Relaxed structures from a DFT study of Ta on Si's site at the perfect 60° dislocation in Si (Fd-3m)

They can include metastable forms and reference structures, such as a clean host or a free molecule. Learned potentials proposed many of the starting structures, and made any amorphous part.

The defect in the dipole's cell (Si575Ta, net moment 1 μB), relaxed in r2SCAN:
576
Lattice="18.2425 -18.9558 -1.0481 21.6862 18.9558 0.6063 0 0 15.3992" pbc="T T T"
Si 23.859 -0.359 -0.155
Si 17.631 -2.761 -0.059
Si 25.991 0.517 -0.137
Si 19.811 -16.199 0.003
Si 22.1 -15.402 0.018
Si 15.48 -3.599 0.005
Si 22.127 -3.537 -0.027
Si 24.34 -2.706 -0.004
Si 15.448 -15.434 0.056
Si 15.622 -13.083 0.124
Si 22.268 -13.033 0.067
Si 24.544 -12.27 0.111
Si 17.831 -12.249 0.08
Si 17.884 -9.888 0.1
Si 24.592 -9.874 0.109
Si 20.098 -9.079 0.079
Si 13.492 -6.839 0.138
Si 20.054 -6.713 0.05
Si 26.843 -6.647 0.129
Si 15.636 -5.953 0.082
Si 22.268 -5.909 0.052
Si 11.297 -3.186 0.139
Si 13.521 -9.157 0.161
Si 26.849 -9.074 0.171
Si 29.097 -5.761 0.198
Si 29.1 -3.308 0.159
Si 11.318 -9.89 0.324
Si 10.895 -0.936 0.327
Si 31.536 -2.642 0.359
Si 9.122 -6.157 0.468
Si 38.786 -0.425 0.507
Si 32.211 -0.331 0.465
Si 34.483 0.395 0.518
Si 6.911 -6.807 0.583
Si 9.142 -3.868 0.578
Si 4.99 -2.746 0.75
Si 34.902 2.735 0.714
Si 30.666 3.836 0.744
Si 33.006 6.762 0.863
Si 5.434 -0.411 0.964
Si 7.71 0.309 1.035
Si 1.137 0.414 0.968
Si 30.788 6.117 0.979
Si 8.401 2.619 1.131
Si 28.588 9.837 1.112
Si 10.848 3.288 1.343
Si 10.843 5.742 1.298
Si 26.428 6.772 1.299
Si 13.087 9.058 1.32
Si 26.398 9.101 1.275
Si 24.297 13.075 1.345
Si 29.065 0.827 1.399
Si 28.451 3.032 1.357
Si 24.622 3.571 1.384
Si 17.685 5.909 1.436
Si 24.289 5.912 1.398
Si 13.097 6.631 1.364
Si 19.896 6.707 1.432
Si 19.836 9.07 1.401
Si 15.344 9.859 1.377
Si 22.046 9.878 1.372
Si 22.094 12.237 1.391
Si 15.389 12.254 1.374
Si 17.663 13.019 1.412
Si 24.455 15.425 1.414
Si 15.639 2.724 1.5
Si 22.428 2.761 1.509
Si 17.852 3.544 1.519
Si 17.829 15.388 1.46
Si 20.114 16.188 1.471
Si 13.981 -0.459 1.676
Si 20.551 -0.403 1.738
Si 16.121 0.387 1.669
Si 27.135 -0.333 1.81
Si 22.729 0.413 1.752
Si 18.739 -15.398 1.937
Si 18.764 -3.563 1.882
Si 14.379 -2.81 1.925
Si 20.95 -2.752 1.875
Si 16.497 -16.237 1.956
Si 18.919 -13.038 1.994
Si 21.16 -12.238 1.992
Si 21.214 -9.87 2.003
Si 16.783 -9.099 2.028
Si 23.453 -9.081 2.023
Si 16.735 -6.744 2.007
Si 23.418 -6.701 1.989
Si 18.922 -5.925 1.966
Si 25.652 -5.888 2.031
Si 12.366 -3.91 2.043
Si 25.542 -3.503 1.956
Si 27.786 -2.63 2.025
Si 14.557 -12.266 2.055
Si 14.596 -9.928 2.083
Si 27.973 -9.922 2.115
Si 30.23 -6.623 2.146
Si 12.431 -6.193 2.116
Si 32.52 -5.885 2.25
Si 10.227 -9.168 2.292
Si 32.642 -3.498 2.289
Si 34.987 -2.764 2.347
Si 31.209 0.659 2.342
Si 10.225 -6.868 2.356
Si 35.491 -0.431 2.437
Si 5.866 -5.977 2.534
Si 8.126 -2.958 2.539
Si 37.76 0.38 2.451
Si 5.94 -3.647 2.637
Si 33.845 3.622 2.624
Si 31.607 2.939 2.678
Si 10.848 -0.9 2.774
Si 34.032 5.943 2.761
Si 2.185 -0.394 2.892
Si 4.475 0.406 2.931
Si 8.569 -0.675 2.954
Si 4.949 2.743 2.989
Si 29.7 6.816 2.959
Si 29.69 9.12 3.015
Si 7.299 3.464 3.058
Si 7.418 5.856 3.093
Si 27.534 6.043 3.222
Si 9.709 6.597 3.2
Si 11.963 9.899 3.227
Si 25.312 9.916 3.2
Si 25.346 12.248 3.242
Si 12.158 2.623 3.324
Si 14.291 5.874 3.31
Si 16.526 6.688 3.347
Si 23.19 6.721 3.317
Si 16.483 9.068 3.311
Si 23.137 9.075 3.286
Si 18.721 9.857 3.325
Si 18.772 12.226 3.334
Si 21.011 13.029 3.326
Si 25.547 2.788 3.425
Si 14.409 3.491 3.388
Si 21.242 3.556 3.421
Si 27.627 3.726 3.413
Si 21.012 5.91 3.364
Si 21.188 15.39 3.385
Si 23.43 16.225 3.366
Si 12.694 0.303 3.503
Si 19.042 2.751 3.453
Si 17.231 -0.42 3.637
Si 19.396 0.402 3.634
Si 23.914 -0.393 3.71
Si 26.076 0.478 3.732
Si 19.811 -16.195 3.848
Si 22.111 -3.555 3.823
Si 17.641 -2.764 3.798
Si 15.415 -15.431 3.872
Si 22.097 -15.395 3.864
Si 22.266 -13.029 3.916
Si 17.827 -12.253 3.926
Si 17.879 -9.892 3.947
Si 20.093 -9.086 3.926
Si 20.047 -6.72 3.896
Si 15.64 -5.956 3.938
Si 22.261 -5.923 3.901
Si 15.494 -3.6 3.85
Si 11.223 -3.001 3.853
Si 24.326 -2.741 3.852
Si 15.614 -13.079 3.959
Si 24.541 -12.267 3.958
Si 24.589 -9.874 3.958
Si 13.537 -9.183 4.045
Si 26.847 -9.077 4.021
Si 13.511 -6.872 4.043
Si 26.838 -6.652 3.979
Si 29.091 -5.767 4.044
Si 29.082 -3.317 4.003
Si 11.33 -9.904 4.185
Si 31.511 -2.654 4.202
Si 9.135 -6.099 4.31
Si 32.097 -0.328 4.268
Si 34.415 0.402 4.341
Si 6.922 -6.76 4.433
Si 9.137 -3.8 4.405
Si 38.801 -0.431 4.361
Si 34.852 2.743 4.519
Si 5.017 -2.753 4.611
Si 30.773 3.784 4.744
Si 33.002 6.743 4.725
Si 1.128 0.42 4.811
Si 30.789 6.082 4.848
Si 5.533 -0.426 4.852
Si 7.879 0.286 4.971
Si 8.434 2.623 4.992
Si 28.596 9.888 4.966
Si 26.417 6.863 5.115
Si 26.389 9.172 5.113
Si 10.865 3.296 5.203
Si 10.85 5.746 5.153
Si 24.294 5.94 5.239
Si 13.102 6.632 5.216
Si 13.09 9.057 5.172
Si 19.838 9.068 5.249
Si 15.346 9.855 5.229
Si 22.049 9.876 5.219
Si 15.393 12.247 5.228
Si 22.097 12.237 5.24
Si 24.308 13.061 5.192
Si 15.636 2.726 5.343
Si 24.451 3.586 5.342
Si 17.68 5.906 5.288
Si 19.891 6.703 5.285
Si 17.666 13.012 5.263
Si 17.835 15.378 5.311
Si 24.473 15.417 5.27
Si 20.116 16.184 5.319
Si 22.307 2.753 5.395
Si 28.708 2.989 5.352
Si 17.859 3.539 5.362
Si 13.851 -0.501 5.499
Si 16.02 0.377 5.505
Si 20.552 -0.414 5.574
Si 22.713 0.41 5.576
Si 18.764 -3.57 5.737
Si 20.947 -2.761 5.728
Si 27.242 -0.317 5.718
Si 16.48 -16.231 5.781
Si 18.73 -15.4 5.776
Si 18.914 -13.041 5.843
Si 21.157 -12.241 5.843
Si 23.415 -6.704 5.841
Si 18.929 -5.929 5.819
Si 12.296 -3.736 5.807
Si 25.542 -3.507 5.81
Si 14.384 -2.81 5.763
Si 14.584 -12.275 5.912
Si 14.623 -9.949 5.946
Si 21.21 -9.872 5.854
Si 16.796 -9.095 5.882
Si 23.451 -9.085 5.874
Si 16.745 -6.74 5.859
Si 12.387 -6.061 5.933
Si 25.65 -5.89 5.884
Si 27.79 -2.636 5.879
Si 27.973 -9.918 5.966
Si 30.229 -6.618 5.996
Si 10.236 -9.142 6.134
Si 32.52 -5.88 6.096
Si 32.643 -3.492 6.132
Si 10.221 -6.84 6.197
Si 34.987 -2.761 6.188
Si 35.472 -0.425 6.256
Si 37.751 0.383 6.284
Si 31.358 0.65 6.251
Si 5.882 -5.959 6.396
Si 8.188 -2.951 6.415
Si 29.08 0.899 6.439
Si 5.984 -3.628 6.505
Si 33.983 3.625 6.518
Si 31.799 2.937 6.605
Si 34.064 5.95 6.617
Si 2.162 -0.393 6.723
Si 4.435 0.414 6.741
Si 4.945 2.747 6.83
Si 29.701 6.853 6.801
Si 8.772 -0.726 6.912
Si 7.297 3.478 6.898
Si 7.416 5.865 6.938
Si 29.698 9.152 6.86
Si 27.494 6.191 7.043
Si 9.708 6.603 7.049
Si 27.564 3.913 7.145
Si 23.139 9.087 7.139
Si 11.963 9.903 7.077
Si 25.317 9.926 7.067
Si 25.358 12.259 7.102
Si 12.167 2.594 7.184
Si 14.416 3.483 7.243
Si 14.289 5.867 7.164
Si 21.017 5.915 7.216
Si 16.524 6.682 7.201
Si 23.198 6.734 7.167
Si 16.483 9.063 7.162
Si 18.72 9.853 7.175
Si 18.771 12.222 7.186
Si 21.009 13.026 7.175
Si 21.18 15.387 7.233
Si 23.417 16.225 7.204
Si 19.01 2.748 7.322
Si 25.565 2.798 7.271
Si 21.193 3.556 7.314
Si 12.761 0.278 7.429
Si 17.229 -0.417 7.456
Si 23.828 -0.396 7.543
Si 19.406 0.401 7.471
Si 25.966 0.448 7.549
Si 17.633 -2.76 7.644
Si 19.804 -16.199 7.695
Si 15.481 -15.434 7.746
Si 22.096 -15.403 7.713
Si 15.482 -3.595 7.707
Si 22.111 -3.557 7.675
Si 24.319 -2.734 7.7
Si 15.627 -13.082 7.823
Si 22.267 -13.034 7.766
Si 24.543 -12.271 7.81
Si 17.834 -12.249 7.78
Si 17.884 -9.89 7.801
Si 24.591 -9.875 7.81
Si 20.096 -9.084 7.78
Si 13.5 -6.83 7.839
Si 20.048 -6.72 7.751
Si 26.843 -6.647 7.83
Si 15.642 -5.948 7.784
Si 22.26 -5.923 7.754
Si 11.302 -3.177 7.84
Si 13.537 -9.148 7.865
Si 26.848 -9.075 7.872
Si 29.096 -5.758 7.896
Si 29.098 -3.302 7.856
Si 11.337 -9.877 8.029
Si 10.896 -0.929 8.03
Si 31.539 -2.639 8.053
Si 9.128 -6.141 8.173
Si 38.786 -0.424 8.214
Si 32.223 -0.332 8.164
Si 34.498 0.389 8.215
Si 6.913 -6.782 8.293
Si 9.146 -3.856 8.282
Si 4.991 -2.748 8.449
Si 34.956 2.722 8.394
Si 30.776 3.848 8.566
Si 33.02 6.773 8.564
Si 5.433 -0.412 8.664
Si 7.71 0.308 8.735
Si 1.137 0.412 8.67
Si 30.807 6.132 8.684
Si 8.401 2.618 8.831
Si 28.593 9.868 8.824
Si 29.033 0.97 8.882
Si 10.85 3.289 9.043
Si 10.843 5.742 8.999
Si 26.419 6.852 9.008
Si 13.088 9.057 9.021
Si 26.386 9.163 8.987
Si 24.297 13.077 9.037
Si 28.616 3.222 9.074
Si 17.685 5.909 9.139
Si 24.292 5.945 9.093
Si 13.098 6.631 9.065
Si 19.896 6.707 9.137
Si 19.837 9.07 9.101
Si 15.345 9.857 9.078
Si 22.044 9.88 9.07
Si 22.094 12.24 9.09
Si 15.391 12.252 9.078
Si 17.665 13.018 9.113
Si 24.455 15.426 9.11
Si 15.646 2.726 9.208
Si 17.86 3.546 9.235
Si 24.476 3.596 9.194
Si 17.83 15.388 9.163
Si 20.115 16.188 9.171
Si 22.33 2.755 9.258
Si 13.983 -0.456 9.379
Si 20.556 -0.406 9.444
Si 16.124 0.388 9.373
Si 27.2 -0.273 9.501
Si 22.735 0.414 9.464
Si 18.748 -15.398 9.638
Si 18.764 -3.564 9.585
Si 14.381 -2.807 9.627
Si 20.949 -2.755 9.579
Si 16.51 -16.239 9.658
Si 18.922 -13.038 9.695
Si 21.163 -12.236 9.693
Si 21.217 -9.867 9.704
Si 16.79 -9.096 9.732
Si 23.456 -9.076 9.724
Si 16.737 -6.742 9.71
Si 23.423 -6.694 9.69
Si 18.923 -5.925 9.669
Si 25.658 -5.874 9.731
Si 12.368 -3.905 9.745
Si 25.553 -3.486 9.656
Si 27.795 -2.593 9.718
Si 14.57 -12.26 9.758
Si 14.605 -9.925 9.788
Si 27.973 -9.921 9.816
Si 30.228 -6.619 9.845
Si 12.437 -6.187 9.817
Si 10.235 -9.157 9.992
Si 32.518 -5.881 9.95
Si 32.636 -3.493 9.989
Si 34.981 -2.762 10.048
Si 31.15 0.711 9.972
Si 10.231 -6.858 10.059
Si 35.476 -0.428 10.149
Si 5.863 -5.966 10.243
Si 8.126 -2.953 10.242
Si 37.752 0.381 10.158
Si 5.939 -3.639 10.342
Si 33.985 3.616 10.333
Si 31.797 2.926 10.39
Si 10.848 -0.898 10.476
Si 34.051 5.941 10.456
Si 2.185 -0.395 10.595
Si 4.475 0.405 10.632
Si 8.569 -0.671 10.656
Si 4.944 2.743 10.688
Si 29.714 6.841 10.657
Si 29.698 9.141 10.721
Si 7.296 3.464 10.757
Si 7.417 5.856 10.793
Si 27.528 6.149 10.928
Si 9.708 6.598 10.9
Si 11.962 9.901 10.927
Si 25.294 9.952 10.908
Si 25.338 12.274 10.948
Si 12.158 2.623 11.025
Si 14.291 5.874 11.011
Si 23.195 6.735 11.02
Si 16.484 9.068 11.013
Si 23.131 9.087 10.989
Si 18.721 9.858 11.026
Si 18.773 12.227 11.035
Si 21.012 13.03 11.027
Si 25.582 2.839 11.145
Si 14.408 3.491 11.091
Si 27.628 3.852 11.123
Si 21.017 5.914 11.069
Si 16.527 6.687 11.051
Si 21.187 15.391 11.086
Si 23.43 16.223 11.066
Si 12.693 0.303 11.205
Si 19.043 2.753 11.187
Si 21.241 3.561 11.189
Si 17.235 -0.421 11.34
Si 19.402 0.403 11.34
Si 23.97 -0.355 11.413
Si 26.151 0.531 11.444
Si 22.127 -3.536 11.524
Si 17.64 -2.767 11.501
Si 19.811 -16.195 11.554
Si 15.457 -15.434 11.592
Si 22.096 -15.394 11.567
Si 22.266 -13.028 11.616
Si 17.834 -12.25 11.628
Si 17.887 -9.888 11.649
Si 20.1 -9.079 11.628
Si 20.056 -6.711 11.598
Si 15.634 -5.963 11.64
Si 22.271 -5.908 11.601
Si 15.491 -3.606 11.553
Si 11.223 -3 11.554
Si 24.344 -2.712 11.551
Si 15.623 -13.078 11.662
Si 24.542 -12.265 11.658
Si 24.591 -9.871 11.658
Si 13.522 -9.2 11.746
Si 26.847 -9.073 11.72
Si 13.503 -6.886 11.744
Si 26.84 -6.646 11.678
Si 29.089 -5.758 11.742
Si 29.083 -3.305 11.699
Si 11.311 -9.938 11.881
Si 31.498 -2.635 11.895
Si 32.001 -0.288 11.938
Si 9.135 -6.097 12.01
Si 34.364 0.409 12.039
Si 6.923 -6.755 12.14
Si 9.137 -3.799 12.108
Si 38.796 -0.43 12.065
Si 34.913 2.731 12.241
Si 5.014 -2.748 12.315
Si 28.885 2.244 12.27
Si 30.757 3.694 12.374
Si 32.981 6.703 12.418
Si 1.126 0.42 12.514
Si 30.761 6.007 12.531
Si 5.534 -0.423 12.554
Si 7.879 0.287 12.673
Si 8.432 2.624 12.691
Si 28.586 9.893 12.663
Si 26.413 6.919 12.827
Si 26.372 9.216 12.82
Si 10.861 3.296 12.902
Si 10.849 5.747 12.853
Si 24.309 5.948 12.934
Si 13.101 6.633 12.915
Si 13.089 9.059 12.871
Si 15.345 9.857 12.929
Si 22.046 9.879 12.924
Si 22.095 12.24 12.944
Si 15.392 12.25 12.928
Si 24.304 13.068 12.903
Si 15.628 2.72 13.05
Si 17.681 5.904 12.99
Si 19.893 6.704 12.989
Si 19.836 9.069 12.952
Si 17.665 13.015 12.963
Si 17.831 15.381 13.012
Si 24.47 15.422 12.976
Si 20.113 16.185 13.021
Si 22.418 2.783 13.137
Si 17.848 3.537 13.077
Si 24.6 3.611 13.124
Si 13.846 -0.512 13.199
Si 16.015 0.37 13.205
Si 20.579 -0.396 13.273
Si 22.746 0.431 13.277
Si 18.774 -3.562 13.437
Si 20.959 -2.746 13.427
Si 16.489 -16.233 13.506
Si 18.736 -15.4 13.49
Si 18.917 -13.039 13.546
Si 21.16 -12.237 13.544
Si 23.423 -6.693 13.541
Si 18.934 -5.922 13.518
Si 12.283 -3.761 13.507
Si 25.561 -3.483 13.508
Si 14.371 -2.826 13.463
Si 27.268 -0.29 13.465
Si 14.585 -12.274 13.611
Si 14.622 -9.949 13.646
Si 21.216 -9.867 13.555
Si 16.796 -9.093 13.581
Si 23.456 -9.076 13.575
Si 16.748 -6.738 13.559
Si 12.363 -6.094 13.633
Si 25.659 -5.873 13.583
Si 27.812 -2.611 13.586
Si 27.974 -9.917 13.664
Si 30.228 -6.614 13.692
Si 10.183 -9.21 13.825
Si 32.517 -5.871 13.793
Si 32.635 -3.479 13.826
Si 10.191 -6.891 13.892
Si 34.981 -2.756 13.889
Si 35.446 -0.417 13.949
Si 37.737 0.385 13.983
Si 31.294 0.658 13.97
Si 5.879 -5.957 14.099
Si 8.187 -2.951 14.116
Si 5.983 -3.627 14.207
Si 33.99 3.634 14.205
Si 31.804 2.923 14.263
Si 34.062 5.954 14.314
Si 2.164 -0.392 14.424
Si 4.435 0.417 14.442
Si 29.03 0.968 14.352
Ta 28.545 3.761 14.37
Si 4.947 2.748 14.532
Si 29.618 6.705 14.483
Si 29.632 9.049 14.539
Si 8.771 -0.727 14.613
Si 7.297 3.479 14.599
Si 7.417 5.866 14.637
Si 27.353 5.949 14.704
Si 9.708 6.604 14.748
Si 23.138 9.083 14.842
Si 11.963 9.905 14.775
Si 25.314 9.928 14.784
Si 25.356 12.261 14.813
Si 12.159 2.59 14.883
Si 26.077 2.937 14.945
Si 14.404 3.48 14.942
Si 14.287 5.866 14.862
Si 21.027 5.915 14.916
Si 16.522 6.683 14.9
Si 23.21 6.73 14.868
Si 16.481 9.064 14.862
Si 18.718 9.855 14.876
Si 18.769 12.223 14.886
Si 21.007 13.026 14.877
Si 21.179 15.387 14.934
Si 23.416 16.227 14.909
Si 19.028 2.749 15.02
Si 21.22 3.556 15.011
Si 12.757 0.274 15.127
Si 17.231 -0.418 15.152
Si 19.409 0.402 15.164
